Computed values

In2NSb in Cm, ε_[100] = -2.4%, uniaxial | DFT-PBE | calculated band gap 0.00 eV
CuInSn2O6 (copper indium tin oxide) in Pmm2, ε_[001] = -1.2%, uniaxial | DFT-PBEsol | average volume per atom 13.7 A^3/atom
SnPbGe3SiN8 in Pm | rSCAN | calculated direct band gap 0.962 eV
intermetallic Mo3Fe3In2 in R-3m | DFT-PBEsol | net magnetic moment μ 0.55 μ_B/atom